Computed values

Within RPBE on rescaled r²SCAN geometries, a freestanding 0.57-nm-diameter nanowire oriented along the [110] direction of ruthenium monoaluminide (RuAl) (Pm3̄m, no. 221) (periodic Al₄Ru₄ cell of 8 atoms, current parallel to the wire, at 300 K) (remark: not checked against measurements; functionals differ widely on its moments; its moments gain little, and may vanish with more k-points) is found to have a ballistic Landauer conductance of 2.86 G₀, a ballistic conductance per unit area of 0.858 ×10¹⁵ S/m², a ballistic conductance per unit area relative to bulk of 0.646, a conductivity relative to bulk at the same constant relaxation time of 0.333 and a relative contribution of the majority spin channel to the total ballistic conductance of 63 %.
a-HfO₂/a-InGaZn₄O₇ interface with a nearby oxygen vacancy (layer: amorphous InGaZn₄O₇, distance from interface 2: 5.1 Å, bonded atoms: 2 Ga + 2 Zn, Fermi level: VBM of a-InGaZn₄O₇, reference: O₂ molecules) was studied in HSE06 (remark: one site in one model; the defect moves or rebonds away from this site; not checked against measurements), where its E_form(q = +1) equals 2.39 eV.